| Formula | System | Theory | Remark | Result |
|---|---|---|---|---|
| CH<sub>2</sub>C(O)CHCHC(CC)CC* + O* → CH<sub>2</sub>C(O)CHCC(CC)CC* + OH* on Ru(10-11) | - | r2SCAN+rVV10//rev-vdW-DF2 | the same calculation in rev-vdW-DF2 missed its lab check | transition-state energy relative to the separately adsorbed reactants 2.17 eV |
| step HCOOH* + Cl* → HCOO* + HCl* on Rh(111) with a preadsorbed Cl coverage of 6.0 nm⁻² | 1.01 nm² surface supercell | rev-vdW-DF2 | this method missed its lab check on clean surfaces' barriers | transition-state energy relative to the separately adsorbed reactants 0.87 eV; activation energy of the reverse reaction from the separately adsorbed products 0.45 eV; ΔE<sub>TS</sub> relative to the clean surface (gas-phase reference for both) 0.55 eV |
| MoO<sub>2</sub>Cl<sub>2</sub>* + Si(CH<sub>3</sub>)<sub>3</sub>* → MoO<sub>2</sub>Cl* + SiCl(CH<sub>3</sub>)<sub>3</sub>* on Mo(110) | - | r2SCAN+rVV10//rev-vdW-DF2 | the same calculation in rev-vdW-DF2 missed its lab check | transition-state energy relative to the separately adsorbed reactants 2.55 eV |
| CH<sub>2</sub>CHCH<sub>2</sub>* + O* → CH<sub>2</sub>CCH<sub>2</sub>* + OH* on Ir(111) | - | rev-vdW-DF2 | this method missed its lab check | transition-state energy relative to the separately adsorbed reactants 1.39 eV |
| reaction Ti(N(CH3)2)* + H* → Ti* + HN(CH3)2* on Si/Ti-terminated C54-TiSi2(131) (axes a < b < c) | - | rev-vdW-DF2 | this method missed its lab check | transition-state energy relative to the separately adsorbed reactants 1.32 eV |
| MoBr<sub>2</sub>* + H* -> MoBr* + HBr* step on the Si-terminated tetragonal MoSi<sub>2</sub>(112) slab | - | r2SCAN+rVV10//rev-vdW-DF2 | the same calculation in rev-vdW-DF2 missed its lab check | transition-state energy relative to the separately adsorbed reactants 2.15 eV |
| the reaction CoH* + H* → Co* + H2* on Co(0001) | - | optB88-vdW//rev-vdW-DF2 | the same calculation in rev-vdW-DF2 missed its lab check; probably too high; only an estimate, as no saddle converged | transition-state energy relative to the separately adsorbed reactants 0.81 eV |
| CH<sub>2</sub>* + O* → CH* + OH* on Cu(111) | - | optB88-vdW//rev-vdW-DF2 | the same calculation in rev-vdW-DF2 missed its lab check | transition-state energy relative to the separately adsorbed reactants 1.04 eV |
| reaction Nb(N(CH3)2)5* + H* → Nb(N(CH3)2)4* + HN(CH3)2* on Si-terminated NbSi2(10-12) | - | RPBE//rev-vdW-DF2 | the saddle is only one stage's, and another may be higher; DFT didn't follow the whole path | transition-state energy relative to the separately adsorbed reactants 0.52 eV |
| the reaction Ni(Me-amd)2* + H* → Ni(Me-amd)* + HMe-amd* on Ni/Si-terminated NiSi(111) | HMe-amd: N,N'-dimethylacetamidine, Me-amd: N,N'-dimethylacetamidinate | r2SCAN+rVV10//rev-vdW-DF2 | the same calculation in rev-vdW-DF2 missed its lab check | transition-state energy relative to the separately adsorbed reactants 1.92 eV |
| abstraction of one CH<sub>3</sub>CH(CH<sub>2</sub>)CH<sub>3</sub> ligand from Al(CH<sub>3</sub>CH(CH<sub>2</sub>)CH<sub>3</sub>)3Cl* by ScCl<sub>2</sub>* to yield Al(CH<sub>3</sub>CH(CH<sub>2</sub>)CH<sub>3</sub>)2Cl* and Sc(CH<sub>3</sub>CH(CH<sub>2</sub>)CH<sub>3</sub>)Cl<sub>2</sub>* on Al/Sc-terminated Al<sub>3</sub>Sc(111) | - | r2SCAN+rVV10//rev-vdW-DF2 | the same calculation in rev-vdW-DF2 missed its lab check; the saddle is only one stage's, and another may be higher; DFT didn't follow the whole path | transition-state energy relative to the separately adsorbed reactants 0.33 eV |
| AlH(CH<sub>3</sub>)<sub>2</sub>F* + TaF<sub>4</sub>* -> Ta(CH<sub>3</sub>)F<sub>4</sub>* + AlH(CH<sub>3</sub>)F* on Al-terminated Al<sub>3</sub>Ta (110) | - | rev-vdW-DF2 | this method missed its lab check | transition-state energy relative to the separately adsorbed reactants 1.35 eV |
| the reaction Ni(Me-amd)2* + H* → Ni(Me-amd)* + HMe-amd* on Si-terminated NiSi2(111) | HMe-amd: N,N'-dimethylacetamidine, Me-amd: N,N'-dimethylacetamidinate | optB88-vdW//rev-vdW-DF2 | the same calculation in rev-vdW-DF2 missed its lab check; the saddle is only one stage's, and another may be higher; DFT didn't follow the whole path | transition-state energy relative to the separately adsorbed reactants 1.34 eV |
| Langmuir–Hinshelwood step MoBr* + H* → Mo* + HBr* on Si-terminated Mo<sub>3</sub>Si(110) | - | r2SCAN+rVV10//rev-vdW-DF2 | the same calculation in rev-vdW-DF2 missed its lab check; only an estimate, as no saddle converged | transition-state energy relative to the separately adsorbed reactants 2.04 eV |
| reaction Ni(Me-amd)* + H* → Ni* + HMe-amd* on Ni(111) | HMe-amd: N,N'-dimethylacetamidine, Me-amd: N,N'-dimethylacetamidinate | optB88-vdW//rev-vdW-DF2 | the same calculation in rev-vdW-DF2 missed its lab check | transition-state energy relative to the separately adsorbed reactants 1.22 eV |
| HF* formation via H* + IrF* → HF* + Ir* on silicon-terminated IrSi(011) (axis convention b < a < c) | - | rev-vdW-DF2 | this method missed its lab check; the saddle is only one stage's, and another may be higher; DFT didn't follow the whole path | transition-state energy relative to the separately adsorbed reactants 0.70 eV |